{"compound": "orthorhombic Ba2 Ge1 S4", "space_group": "Ama2, No. 40", "method": "DFT (PBEsol)", "enthalpy of formation [eV per atom]": -1.49}